First-principles data

## InGa3C3 [P-6m2], (11-20) surface, 3.4 Å film
GGA-PBEsol results
mean NN distance: 1.984 Å
slab thickness d between the centres of the outermost atoms: 1.907 Å
closest atom–atom distance: 1.960 Å